## Fe8Co2Ga (111) (C2/m)
r²SCAN results
surface energy γ: 2.47 J/m2

## Ca3Zr2O7 (Cmc21)
r²SCAN results
atomic volume: 13.5 A^3/atom

## Hg2GeSe4 (I-4), gap: HSE06, wavelength: 589, thickness: 500
r²SCAN+rVV10 results
calculated Kane energy at the minimum direct band gap: 5.39 eV

## Mg3MoN4 (Pmn21)
HSE06 results
atomic volume: 12.7 A^3/atom

## ZnCo3Fe8O16 (P-4m2), neutral V_O center, under oxygen-rich conditions
r²SCAN+U results
defect formation enthalpy ΔH_f: 4.36 eV

## CuPt-ordered GaAlAs2 (R3m), (01-18) surface
band alignment in G0W0 (on r²SCAN's bands) results
G0W0 ionization potential: 6.04 eV
G0W0 electron affinity of the most stable surface: 4.06 eV

## kesterite Cu2BeSnSe4
the study of doping limits (r²SCAN+rVV10, against HSE06's band edges) results
n-type Fermi-level limit below E_C: 0.45 eV
p-type doping limit above the VBM: 0.00 eV

## Cd3Te2Se (Cc)
the study of doping limits (r²SCAN+rVV10, against HSE06's band edges) results
n-type Fermi-level limit below E_C: -0.50 eV
p-type doping limit above the VBM: -0.19 eV
minimum of the electron and hole doping limits: -0.50 eV

## NdNiGa2 (Cmmm)
r²SCAN results
shear modulus μ: 55 GPa
elastic modulus (E): 140 GPa

## L10 MnAl, neutral V_Mn center
r²SCAN results
change in net spin moment caused by a single vacancy: 3.35 μB

## HfRh31 (Pm-3m)
r²SCAN results
D_calc: 12.58 g/cc
decomposition energy ΔE_d (compound minus competing phases): 22 meV/atom
cohesive energy E_c: 5.53 eV per atom
density of states at the Fermi energy: 1.24 per eV per atom

## Co2Sn13 (P-1)
r²SCAN+rVV10 results
D_calc: 7.24 g/cc
decomposition energy ΔE_d (compound minus competing phases): 88 meV/atom
cohesive energy E_c: 3.58 eV per atom
density of states at the Fermi energy: 0.35 per eV per atom

## Mn4FeGa (C2/m)
r²SCAN+rVV10 results
D_calc: 7.29 g/cc
decomposition energy ΔE_d (compound minus competing phases): 5 meV/atom
cohesive energy E_c: 3.76 eV per atom
density of states at the Fermi energy: 0.38 per eV per atom

## CsPt2Te3 (R-3m)
r²SCAN+rVV10 results
formation enthalpy: -0.68 eV per atom

## Zr3Ga3C5 (P63/mmc)
PBEsol results
atomic volume: 12.3 A^3/atom

## Cu4MnTe4 (I-42m)
r²SCAN results
atomic volume: 23.4 A^3/atom